First-principles data

With HSE06 with spin–orbit coupling, we obtain for the InAs0.5625P0.4375/In0.6875Ga0.3125As interface, coherently strained to (001)-oriented InP a band offset CBM(In0.6875Ga0.3125As) − CBM(InAs0.5625P0.4375) of -0.147 eV, a band offset VBM(InAs0.5625P0.4375) − VBM(In0.6875Ga0.3125As) of -0.142 eV, a computed energy gap of InAs0.5625P0.4375 of 0.767 eV and a computed energy gap of In0.6875Ga0.3125As of 0.477 eV.